Simulation summary

Compound	Symmetry	System	Theory	Computed Eg [eV]
C₇H₈N₄Te	P2₁, #4	-3% (010) biaxial strain	rVV10	1.32